DFT results

crystal, symmetry, method, result
tetragonal Ga₂GeSe, I4̄2d, HSE06, calculated min. direct gap 1.19 eV; calculated E_gap with SO coupling 1.08 eV
calcite-type BCrO₃, -, HSE06, calculated min. direct gap 4.63 eV; theoretical density 4.27 g/cm3; formation energy with respect to competing phases -30 meV/atom